Calculated properties

Within r2SCAN on HSE06 geometries, Sc incorporated on the Si sublattice (Sc_Si) in sinoite (Si₂N₂O) (charge +1, spin 1, about C1 symmetry, nucleus: Sc with 1 O at 1.85 Å and 4 N at 1.97 to 2.87 Å, part of the defect, 2.17 Å from the atom with the most spin) (remark: transition-metal guests' couplings missed their lab check) is found to have an isotropic component of the ⁴⁵Sc hyperfine interaction of -16.2 MHz and a b(⁴⁵Sc) (where A_∥ = a + 2b) of 0.79 MHz.
Within PBEsol on HSE06 geometries, Mg on Si's site next to Sc on Si's site in 4H-SiC [P63mc] (4H polytype, charge 0, spin 3/2, on the hexagonal site of Si and the quasi-cubic site of Si, about Cs symmetry, nucleus: Sc with 4 C at 2.10 to 2.15 Å, part of the defect, 2.1 Å from the atom with the most spin) (remark: transition-metal guests' couplings missed their lab check; the ground state is unsure) is found to have an isotropic component of the ⁴⁵Sc hyperfine interaction of -0.76 MHz and a b(⁴⁵Sc) (where A_∥ = a + 2b) of 6.95 MHz.
Within r2SCAN on HSE06 geometries, S on N's site next to Sc on Al's site in wurtzite AlN [P63mc] (charge 0, spin 1/2, about Cs symmetry, nucleus: Sc with 4 N at 2.05 to 2.46 Å and 1 S at 2.39 Å, part of the defect and with the most spin) (remark: transition-metal guests' couplings missed their lab check; the orbital term is left out, and may be large) is found to have an isotropic component of the ⁴⁵Sc hyperfine interaction of -35.6 MHz and a b(⁴⁵Sc) (where A_∥ = a + 2b) of -22.7 MHz.
Within r2SCAN on HSE06 geometries, a defect pair of an O vacancy and Sc incorporated on the Mg sublattice (V_O–Sc_Mg) in MgO (charge 0, spin 1/2, about C2v symmetry, nucleus: Sc with 5 O at 2.13 to 2.25 Å, part of the defect and with the most spin) (remark: transition-metal guests' couplings missed their lab check; the orbital term is left out, and may be large) is found to have an isotropic component of the ⁴⁵Sc hyperfine interaction of 11.3 MHz and a b(⁴⁵Sc) (where A_∥ = a + 2b) of -32.0 MHz.
A defect pair of an O vacancy and Sc incorporated on the Zr sublattice (V_O–Sc_Zr) in monoclinic ZrO₂ (charge +2, spin 1/2, on the O site with 3 Zr at a mean 2.09 Å, about C1 symmetry, nucleus: Sc with 6 O at 2.04 to 2.17 Å, part of the defect, 2.17 Å from the atom with the most spin) was studied in DD-PBE0 on HSE06 geometries (remark: transition-metal guests' couplings missed their lab check), where its isotropic component of the ⁴⁵Sc hyperfine interaction equals -12.5 MHz and its b(⁴⁵Sc) (where A_∥ = a + 2b) equals 1.63 MHz.